When I₆KPb₂Rb in P4/mmm is calculated with PBE, the electron band mass is 0.15 m_0.
When cubic calcium zirconium oxide in Pm3̄m (lattice fixed to that of SrZrO₃) is calculated with TPSS (remark: doubtful), the directionally averaged hole effective mass (harmonic mean) is 1.306 m_0.
We ran rev-vdW-DF2 on Cl₂MoSb₂W in P6̄m2 and found that its atomic volume is 21.1 Å³ per atom.
When AgNiSn in I4/mmm is calculated with PBE, the density of states N(E) averaged over approximately EF ± 0.2 eV is 0.402 states/eV per atom.
We ran PBE on HfSi2Ge3 in I-4m2 and found that its density of states N(E) averaged over approximately EF ± 0.2 eV is 0.368 states/eV per atom.
When Nb₂O₁₀TaV in Cm is calculated with HSE06, the computed smallest valence-to-conduction band gap at the same k-point is 2.270 eV.
We ran PET-OMat-S (machine-learned potential) on TiBrCl in P4/nmm and found that its atomic volume is 22.8 Å³ per atom.
When LiNbS₃ in R3c is calculated with r2SCAN+D3(BJ)-ATM (remark: doubtful), the static dielectric constant ε0 is 54.7.
When Ca4RuMnO8 in P4/mmm is calculated with r²SCAN, the total magnetic moment per atom is 0.32 μB/atom.
We ran HSE06@PBE on MoSeTe in Pm (+1% uniaxial strain along [001]) and found that its computed bandgap is 1.20 eV.
When BaCaMn₂O₆ in P6̄m2 is calculated with PBE, the total magnetic moment per atom is 0.60 μB/atom.
When W2GeSi in P-6m2 is calculated with revPBE, the density of states N(E) averaged over approximately EF ± 0.2 eV is 0.338 states/eV per atom and the mean magnitude of the group velocity on the Fermi surface is 4.500 10⁵ m/s.
We ran PBE+D3(BJ) on CuPt-ordered GaInSb₂ (-0.8% biaxial strain parallel to (0001)) (remark: without LO-TO splitting) and found that its highest phonon wavenumber at q = 0 (without LO–TO splitting) is 214 cm-1.
When Hf₂N₅Ti₃ in I4/mmm (uniaxial strain ∥ [001]: +2.4%) is calculated with PBE, the average Poisson strain is -0.402 %.
When a sheet of HfZrSn2Se8 (+3% biaxial strain in its plane) is calculated with PBEsol, the avg. NN distance rNN is 2.698 angstrom, the thickness between the outermost atoms is 3.091 angstrom, the min. Se–1NN distance is 2.677 angstrom and the maximum distance from Se to its first-shell neighbors is 2.815 angstrom.
When Co₂Ni₃Pd in P3m1 is calculated with revTPSS, the total magnetic moment per atom is 0.97 μB/atom.